Calculated properties

We ran PBE+D3(BJ) on NbW₃S₈ in Pmm2 (-1.2% uniaxial strain along [001]) and found that its density of states within about 0.4 eV of the Fermi level is 0.231 states/eV per atom, its energy relative to the unstrained cell is 1.874 meV/atom and its uniaxial stress, positive in tension is -2.750 GPa. When InGa3Sb4 in R3m (on the lattice of InAl3Sb4) is calculated with LDA, the theoretical band gap is 0.0 eV. Experimentally, unstrained Ga0.75In0.25Sb (alloy, F-43m) has a band gap of 0.5 eV (polycrystal, 300 K, electrical and optical). We ran AM05 on Mn₃CuN in P4̄m2 and found that its magnetic moment is 0.0 μB/atom. When B₃N₂P in Imm2 is calculated with GFN1-xTB (tight binding), the bulk modulus is 272 GPa. When VWN₂Se₂ in P4/mmm (+3% biaxial strain in the (001) plane) is calculated with r2SCAN+rVV10, the largest spin moment on one atom is 1.501 μB. We ran rev-vdW-DF2 on B₂NAs in C2/m and found that its density is 4.186 g/cm³, its mean distance to the nearest neighbour is 1.635 Å, its lattice constant a is 12.98 Å, its lattice constant b is 2.630 Å, its lattice constant c is 5.364 Å and its β of the conventional cell is 106.8 °. We ran PBEsol on SnGe₂SeTe₂ in P3m1 (-0.75% biaxial strain in the (0001) plane) and found that its strain normal to the (0001) plane is 0.749 %. We ran r2SCAN on Hf2ZrTiO8 in C222 (+1.6% uniaxial strain along [001], other dimensions held) and found that its mean distance to the nearest neighbour is 2.020 Å, its shortest distance from Ti to its first shell of neighbours is 1.972 Å and its longest distance from Ti to its first shell of neighbours is 2.043 Å.